## Mn2HF3 (space group C2/m, monoclinic)
r2SCAN+U results
mean atomic volume: 12.7 Å^3/atom

## MgSnP2 (space group P-4m2)
a fit to the RPA's screening (on r2SCAN's bands) results
range-separation parameter μ: 1.17 Å⁻¹